Calculated properties

tin disulfide, nanosheet, two layers, parallel, S over S by r²SCAN+D3(BJ) → ionization potential (IP) 7.08 eV
ZrAsBr, sheet by r2SCAN (remark: doubtful) → ionization potential (IP) 5.46 eV
BiSbSeTe2, nanosheet by HSE06 (remark: doubtful) → ionization potential (IP) 5.35 eV
gallium selenide, nanosheet, two layers, parallel, Se over Se by rev-vdW-DF2 → ionization potential (IP) 5.79 eV
molybdenum disulfide, nanosheet by HSE06 → ionization potential (IP) 6.42 eV
Sb2SSeTe, nanosheet, two layers, parallel, Te over S by PBE+D3 (remark: doubtful) → ionization potential (IP) 5.78 eV
indium monoselenide, nanosheet by optB86b-vdW → ionization potential (IP) 6.15 eV
ZrSSe, nanosheet, two layers, turned 180°, S over S by LDA → ionization potential (IP) 5.98 eV
bismuth telluride, nanosheet by r²SCAN+D3(BJ) → ionization potential (IP) 5.58 eV
Al2SeS, nanosheet by PBE+D3(BJ) → ionization potential (IP) 6.05 eV
WSe2, sheet by r²SCAN+rVV10 → ionization potential (IP) 5.31 eV
PtSSe, sheet, two layers, turned 180°, Se over Pt by PBE (remark: doubtful) → ionization potential (IP) 6.01 eV
molybdenum diselenide, nanosheet, two layers, parallel, Se over Mo by LDA (remark: doubtful) → ionization potential (IP) 5.14 eV
Bi2SeTe2, nanosheet, two layers, turned 180°, Te over Se by PBE+D3(BJ) (remark: doubtful) → ionization potential (IP) 5.05 eV
tungsten disulfide, nanosheet, two layers, turned 180°, S over W by PBE+D3(BJ) → ionization potential (IP) 5.28 eV
tin diselenide, nanosheet, two layers, parallel, Se over Se by r2SCAN → ionization potential (IP) 6.31 eV